DFT results

With r2SCAN+rVV10, we obtain for a Si atom (in a molecule with no bond to the surface; bonded to 3 H and N) of intact adsorbed SiH3(NEt2) on (101) face of alpha-cristobalite SiO$_2$ carrying 4.9 hydroxyls per square nanometre as single silanols (adsorbate coverage of 0.61 per nm²) a distance from Si to its nearest bonded H neighbour of 1.48 Å, a distance from Si to its farthest bonded H neighbor of 1.49 Å, a d_Si-N of 1.75 Å and a vertical position with respect to the top non-H surface atom prior to adsorption of 2.4 Å.